crystal  space group  theory  remark  result
HfMoGe₂  R-3m  PET-MAD-S 1.6 (machine-learned potential)  -  frequency of the lowest Γ-point optical mode (negative values denote imaginary frequencies) 115.0 cm-1
Co4N  Pm-3m  SevenNet-0 (machine-learned potential)  -  frequency of the lowest Γ-point optical mode (negative values denote imaginary frequencies) 105.2 cm-1
ordered MgS₀.₅Se₀.₅  P3m1  HSE06  -  calculated E_g (direct) 3.883 eV
WIr2Ni  I4/mmm  r²SCAN  without LO-TO splitting  highest Γ-point phonon frequency 230 cm-1
ScPd2Mg2  P-3m1  GGA-PBEsol  -  frequency of the lowest Γ-point optical mode (negative values denote imaginary frequencies) 121.7 cm-1; phonon-limited in-plane resistivity ρ_ab at 300 K 14.02 μΩ·cm; phonon contribution to the c-axis resistivity at 300 K 14.06 μΩ·cm; EPC constant λ 0.306; conduction-electron mean free path at 300 K 9.354 nm
VSn  Cmmm  rev-vdW-DF2  -  DOS near E_F (about ±0.4 eV) 0.804 states/eV per atom
ordered AgGa₀.₅Al₀.₅O₂  Pnnm  r²SCAN  -  calculated energy band gap 1.55 eV
Hf3TiP4  P3m1  rev-vdW-DF2  -  DOS near E_F (about ±0.2 eV) 0.288 states/eV per atom